First-principles data

rev-vdW-DF2//r2SCAN+rVV10 predicts that the reaction HfCp(OMe)3 → C8H13HfO3* + H* (by C-H scission; HfCp(OMe)3 = (cyclopentadienyl)trimethoxohafnium) at a full inhibitor layer of acetic acid (bound by AcOH → C2H3O2* + ½ H2; 7.4 per nm²), less one molecule per cell, on W (110), bare (in-plane cell area 1.48 nm²) (remark: not checked against measurements) has a transition-state energy (relative to the separated reactants) of 1.62 eV, an activation barrier (from the adsorbed state) of 1.82 eV and a shift of the transition-state energy by the inhibitor (inhibited less uninhibited surface, each at its best site) of 4.29 eV.
hybrid DFT (HSE06) gives an interstitial Ir atom in quartz (silica) in P3_221 (M_tot = 1 μ_B at q = +2, M_tot = 2 μ_B at q = +1, metastable state at q = +1) a mass-weighted displacement ΔQ between the charge states (+2/+1) of 6.55 amu^½ Å and a largest displacement of an atom between the charge states (+2/+1) of 0.51 Å.
scalar-relativistic MP2 predicts that the titanium–germanium neutral-atom pair in isolation (lowest state found, head-on (180° c.m. scattering), c.m. energies) (remark: not checked against measurements) has a distance of closest approach (at 3000 eV) of 0.3691 Å.
rev-vdW-DF2 predicts that the formation of CF2C(O)CHC(CF3)O* and F* from an adsorbed hfac ligand on the Cu(111) facet (hfac: hexafluoroacetylacetonate) (remark: not checked against measurements) has a reaction energy (each species adsorbed separately) of 0.14 eV.
optB88-vdW//rev-vdW-DF2 gives the reaction Mo(acac)* + H* → Mo* + Hacac* on Mo(110) (Hacac: acetylacetone (enol), acac: acetylacetonate) (remark: this method puts whole depositions too far uphill) a reaction energy (each species adsorbed separately) of 1.15 eV.
B2GP-PLYP-D3(BJ)//ωB97X-D3(BJ) gives dissociative ionization of gaseous SiF(NH2)3 by electron impact to give SiF(NH2)2 + NH2⁺ + 2 e⁻ (remark: not checked against measurements) a thermochemical threshold energy at 0 K of 15.92 eV.
PBE0-D3(BJ)/SMD//B3LYP-D4 gives the reaction of HCl with Si(OSiH3)(OH)2–OSiH3 (model compound for SiO2) that cleaves the Si–O linkage in aqueous solution (3 extra explicit H2O, [preassociated etchant] = 1 M, associative mechanism) (remark: this method missed its lab check) a Gibbs energy barrier at 25 °C (largest rise from the reactants or any minimum reached first) of 93.3 kJ/mol and a log10 of the Eyring rate per bond in s⁻¹ (25 °C, 1 mol/L of preassociated etchant) of -3.6.
DFT (r2SCAN) gives Mn substituting for Ge in rutile germanium dioxide in P4_2/mnm (lowest-energy configuration for each charge state) (remark: not checked against measurements) a transition level above valence band (0/-1) of 2.21 eV, a pressure coefficient of the transition level's height above the valence band (0/-1) of 37 meV/GPa and a pressure coefficient of the transition level's depth below the conduction band (0/-1) of 14 meV/GPa.
r2SCAN+rVV10 predicts that the etch step (*Si)2(*SiCl)SnCl + Cl2(g) → (*Si)(*SiCl)SnCl2 + *SiCl (Cl2 breaking the Sn-Si back bond; Sn in place of the reacting Si atom) on Cl-Si(100) surface (2×1, 1 Cl on each dimer atom) (A_cell = 1.18 nm²) (remark: not checked against measurements) has an adsorption energy before reaction (negative if bound) of -0.22 eV and a reaction energy (from the separated reactants to the product) of -1.64 eV.
transition-state theory on rev-vdW-DF2//r2SCAN+rVV10 predicts that WCl5 adsorbed on a full inhibitor layer of bis(dimethylamino)dimethylsilane (bound by SiMe2(NMe2)2 → SiC4H12N* + C2H6N*; 1.1 per nm²), less one molecule per cell, on bare TiN(100) slab (1.78 nm² supercell, gas pressure 10 Pa) (remark: not checked against measurements; its electronic state is in doubt; with estimated vibrations) has a log10 of the equilibrium fractional coverage by the intact molecule, ignoring reactions (400 °C) of 0.0.
PBE0-D3(BJ)/SMD//B3LYP-D4 predicts that the aqueous reaction H3FO6Si4 (SMILES F[Si]12O[SiH]3O[SiH](O[SiH](O3)O1)O2) + H2O → H5FO7Si4 (SMILES O[SiH]1O[SiH]2O[SiH](O1)O[Si](O)(F)O2) (undissociated molecules at 1 mol/L in pure water, no explicit solvent) (remark: checked against only a few measurements) has a Gibbs energy of reaction at 25 °C of -63.2 kJ/mol.
ωB97M-V//ωB97X-D3(BJ) gives the gas-phase ion-pair formation e⁻ + MeNO2 → NO2⁻ + CH3⁺ + e⁻ (parent molecule: nitromethane) (remark: not checked against measurements) a thermochemical threshold energy at 0 K of 10.04 eV.
harmonic transition-state theory on r2SCAN+rVV10//rev-vdW-DF2 predicts that splitting of Si2Cl6(ads) into 2 SiCl3(ads) fragments over Si-terminated tetragonal MoSi2 (112) (remark: the same calculation in rev-vdW-DF2 missed its lab check on barriers; the path may rise further; only an estimate, as no saddle converged) has a log10 of the forward rate constant in s⁻¹ (200 °C) of 5.0, a log10 of the forward rate constant in s⁻¹ (300 °C) of 6.3, a log10 of the forward rate constant in s⁻¹ (400 °C) of 7.2, a log10 of the backward rate constant in s⁻¹ (300 °C, per site at unit coverages) of -9.9 and a log10 of the reaction probability per collision from the gas (300 °C) of -5.9.
DD-r2SCAN gives Pb substituting for Ga in monoclinic gallium oxide (lowest-energy configuration for each charge state) (remark: not checked against measurements) a lowest principal value of the elastic dipole (positive if it expands the crystal) (charge +1, Fermi level at the valence band top) of 11.2 eV, a middle principal value of the elastic dipole (positive if it expands the crystal) (charge +1, Fermi level at the valence band top) of 13.1 eV and a highest principal value of the elastic dipole (positive if it expands the crystal) (charge +1, Fermi level at the valence band top) of 14.5 eV.
DFT (LDA) gives La-doped anatase TiO2 with 2 La substituting for Ti and 1 oxygen vacancy per 24 formula units (lowest-energy ordering found, stress-free Pmm2 structure, ideal anatase setting with a ≤ b) (remark: not checked against measurements; the anatase cell is partly reconstructed) a lattice constant a of 3.715 Å, a lattice constant b of 3.765 Å, a lattice constant c of 9.702 Å and a volume per formula unit of 33.93 Å³.
PBE0-D3(BJ)//ωB97X-D3(BJ) predicts that the gas-phase dissociation BCl2(NEt2) → BCl(NEt2) + Cl (remark: not checked against measurements) has a bond dissociation energy at 0 K of 5.09 eV.